Computed values

Calculations on a substitutional Re dopant in elemental chromium (Im3̄m, No. 229) (1 in 32) with r²SCAN (remark: doubtful: the cells may be in different spin or electronic states, so their differences needn't come from the stated change) yield a mean distance from the doped site to its 8 nearest neighbours of 2.563 Å. Calculations on Pt on the Pb site in plumbic oxide (Pnma, No. 62) (1 in 8) with r²SCAN yield a substitution energy of 1.0 eV. Calculations on Nb₂B₃ (Cmcm, No. 63) with r²SCAN yield a density of states within about 0.4 eV of the Fermi level of 0.272 states/eV per atom. Calculations on a neutral Al-on-Ga antisite in Fe6Ga2Al (C2/m) (27-atom cell) with HISS (remark: doubtful: the cells may be in different spin or electronic states, so their differences needn't come from the stated change) yield a density of states within about 0.4 eV of the Fermi level of 0.208 states/eV per atom, a spin polarisation near the Fermi level of -8.01 %, a net spin moment of the cell of 48.4 μB and a largest spin moment on one atom of 2.944 μB. Calculations on a sheet of B2S2O9 (C2) (2 layers) with r²SCAN+D4 yield a cleavage energy of 0.2 J/m2. Calculations on a (112̄0)-oriented CsICl₆ surface (R3̄m, No. 166) (5.0 Å film) with mBEEF yield a theoretical band gap of 2.6 eV. With PET-OMAD-S (machine-learned potential), we obtain for PdCa₂H₄ (I4/mmm, No. 139) (remark: without LO-TO splitting) a highest zone-center phonon of 1772 cm-1. Calculations on K2Cd2STeSe (Cm) with OFR2 yield a volume of 30 Å³/atom. Calculations on the (0001) surface of Co2Pt3Ni (P-3m1) (12.9 Å film) with GGA-PBEsol yield a density of states within about 0.2 eV of the Fermi level of 1.156 states/eV per atom and a largest spin moment on one atom of 1.965 μB. Calculations on CaFeNiSi2 (I-4m2) with r²SCAN+rVV10 yield a density of states within about 0.4 eV of the Fermi level of 0.483 states/eV per atom. Calculations on S on the Te site (3-fold site) in ZrInAgTe₃ (P1̄, No. 2) (1 in 18) with LDA (remark: doubtful: it includes the strain energy of another functional's geometry) yield a substitution energy of -0.8 eV. With GGA-PBEsol, we obtain for the neutral Sr vacancy in Ga₃PdPt₄Sr₂ (P4̄m2, No. 115) (30-atom cell) a density of states within about 0.4 eV of the Fermi level of 0.394 states/eV per atom. With GGA-PBEsol, we obtain for In substituting for Hf (8-fold site) in Hf3GeO8 (I-42m) (1 in 12) (remark: doubtful) a substitution energy of 8.1 eV. With PET-OMAD-S (machine-learned potential), we obtain for a (010)-oriented ordered Hg₀.₈Zn₀.₂Se₀.₈Te₀.₂ surface (Imm2, No. 44) (8.7 Å film) a surface energy of 0.2 J/m2. With r²SCAN, we obtain for a neutral C interstitial defect in Zn₅Au₆Mg (C2/m, No. 12) (24-atom cell, from the pure elements) a formation energy of 3.7 eV. With GGA-PBEsol, we obtain for a (110)-oriented PdPtMn₂ surface (Pmmm, No. 47) (6.6 Å film) (remark: not the ground state) a magnetic moment of 2.2 μB/atom. Calculations on a (100)-oriented AlAuTa₂ surface (I4/mmm, No. 139) (5.8 Å film) with HSE (remark: doubtful: it includes the strain energy of another functional's geometry) yield a surface energy of 2.5 J/m2. In the lab, bulk ZnTiO3 (R-3) shows a band gap of 3.06 eV. Calculations on a (101̄1)-oriented ilmenite-type zinc metatitanate surface (R3̄, No. 148) (12.5 Å film) with r²SCAN yield a theoretical band gap of 3.3 eV. With HSE, we obtain for a (101)-oriented Pd₂La₂O₅ surface (P4₂/m, No. 84) (8.5 Å film) a surface energy of 1.3 J/m2. Calculations on a neutral Te antisite on the Co site in CoTeBr (Pmmn, No. 59) (24-atom cell, from the pure elements) with HSE (remark: doubtful: it includes the strain energy of another functional's geometry) yield a formation energy of 1.2 eV. Calculations on HgN2 (C2/m) with GGA-PBEsol yield a hole mass (harmonic mean over directions) of 0.498 m_e. With GGA-PBEsol, we obtain for the (010) surface of Ni2GeSi (Pmc21) (16.9 Å film) a density of states within about 0.2 eV of the Fermi level of 0.427 states/eV per atom. Calculations on a (100)-oriented GdSr₂O₄ surface (Pbam, No. 55) (9.2 Å film) with GGA-PBEsol yield a work function of 5.1 eV. Calculations on Pt₁₂Hf₃Sc (P4/mmm, No. 123) with r²SCAN yield a density of states within about 0.4 eV of the Fermi level of 0.294 states/eV per atom. Calculations on a (100)-oriented Al₃Pt₂Sr₂ surface (C2/m, No. 12) (9.7 Å film) with r²SCAN yield a surface energy of 1.1 J/m2. Calculations on the neutral F vacancy (site 2 of 6) in AuSb₂F₁₂ (P1̄, No. 2) (30-atom cell) with r²SCAN+D3(BJ) (remark: doubtful: a label or description may not fit the structure that was computed) yield a mean outward shift of the defect site's first shell of neighbours of 0.248 Å. With GGA-PBEsol, we obtain for HfSb₃ (Cmcm, No. 63) a volume of 24 Å³/atom. Calculations on Ga₃Mn₈Ge (Amm2, No. 38) with HSE (remark: doubtful: it includes the strain energy of another functional's geometry) yield an energy of mixing from Mn2Ge and Mn2Ga in the I4/mmm structure of -15.36 meV/atom. With LDA, we obtain for the neutral Mg vacancy in Sn₂MgO₃ (Pmmn, No. 59) (24-atom cell, from the pure elements) (remark: doubtful: it includes the strain energy of another functional's geometry) a formation energy of 4.8 eV. Calculations on ordered W₀.₅Mo₀.₅Ge (P6̄m2, No. 187) with r²SCAN+SOC (remark: doubtful: it includes the strain energy of another functional's geometry) yield a formation energy of 0.1 eV/atom. With GGA-PBEsol, we obtain for TaYN₂O (Ima2, No. 46) a hole mass (harmonic mean over directions) of 1.584 m_e. With GGA-PBEsol, we obtain for TiAg₃CuTe₄ (I222, No. 23) a formation energy of -0.3 eV/atom.